Simulation summary

ZrSnSe2Te2 (space group P-3m1) | vdW-DF3-opt1 | density of states within about 0.2 eV of the Fermi energy: 0.315 states/eV per atom
Ta7Ge (space group I4/mmm) | DFT (PBEsol) | density of states within about 0.2 eV of the Fermi energy: 1.006 states/eV per atom
V3Zn (space group Pm-3m) | r2SCAN meta-GGA | density of states within about 0.2 eV of the Fermi energy: 0.796 states/eV per atom | mean Fermi speed: 3.238 10⁵ m/s | spin polarization ratio near the Fermi energy: -9.95 % | highest spin moment of any atom: 0.494 Bohr magnetons
TaMo2S3Se3 (space group Cm) | rVV10 | density of states within about 0.2 eV of the Fermi energy: 0.342 states/eV per atom
TiN (space group P-6m2), with the lattice vectors of MoN | OFR2 | density of states within about 0.2 eV of the Fermi energy: 0.399 states/eV per atom | mean Fermi speed: 3.004 10⁵ m/s | spin polarization ratio near the Fermi energy: 30.09 % | highest spin moment of any atom: 0.628 Bohr magnetons
BaMgAgGa (space group R3m), pressure: 3 GPa | v2-sregTM | density of states within about 0.2 eV of the Fermi energy: 0.646 states/eV per atom | mean Fermi speed: 3.406 10⁵ m/s
PdPt (space group Cmmm) | r2SCAN meta-GGA (remark: doubtful: the cells may differ in a second way, such as a distortion that only some of them made, so their differences needn't come from the stated change) | density of states within about 0.2 eV of the Fermi energy: 1.270 states/eV per atom
Ta2MnRu (space group P4/mmm) | PBEsol+SOC | density of states within about 0.2 eV of the Fermi energy: 0.866 states/eV per atom | highest spin moment of any atom: 0.192 Bohr magnetons | magnitude of the largest atomic orbital magnetic moment: 0.001 Bohr magnetons
Ga (space group Pa-3) | r2SCAN meta-GGA (remark: doubtful) | density of states within about 0.2 eV of the Fermi energy: 0.333 states/eV per atom
CaCoNiSn2 (space group I-4m2) | DFT (PBEsol) | density of states within about 0.2 eV of the Fermi energy: 0.680 states/eV per atom | spin polarization ratio near the Fermi energy: -8.78 % | highest spin moment of any atom: 0.781 Bohr magnetons | E_MCA/V (easy axis positive): 0.253 MJ/m³ | orbital part of the moment on the most strongly magnetic element: 0.083 Bohr magnetons | GH: 21.07 GPa
MnRuRhGe (space group F-43m), -3% (001) biaxial strain | r2SCAN meta-GGA | density of states within about 0.2 eV of the Fermi energy: 0.515 states/eV per atom | mean Fermi speed: 2.856 10⁵ m/s | spin polarization ratio near the Fermi energy: 88.89 % | highest spin moment of any atom: 3.523 Bohr magnetons | elastic strain energy: 24.64 meV per atom | average in-plane stress (σxx + σyy)/2 (tensile > 0): -9.595 GPa
Hf3SiC (space group Cmcm), (001) biaxial strain, ε∥ = -2.4%, ε⊥ = 0 | DFT (PBEsol) | density of states within about 0.2 eV of the Fermi energy: 0.531 states/eV per atom | elastic strain energy: 25.82 meV per atom | average in-plane stress (σxx + σyy)/2 (tensile > 0): -10.76 GPa